When the (001) face of NbNi4 [Imma] (without spin polarization) is calculated with r²SCAN, the work function φ is 4.77 eV.